DFT results

Within transition-state theory on r²SCAN+rVV10, one fluorine atom on suspended defect-free graphene (remark: not checked against measurements; bonds of the sheet break open; the atom probably desorbs more easily than it passes; rough, by a factor of ten or more; no tunnelling) is found to have a decadic logarithm of the rate coefficient in s⁻¹ for surmounting the through-sheet barrier from the landing site at 25 °C of -144.7, a log₁₀ of the TST pre-exponential factor in s⁻¹ for through-sheet crossing from the landing site, 25 °C of 12.2, a decadic logarithm of the rate coefficient in s⁻¹ for surmounting the through-sheet barrier from the landing site at 400 °C of -57.1 and a log₁₀ of the TST pre-exponential factor in s⁻¹ for through-sheet crossing from the landing site, 400 °C of 12.4.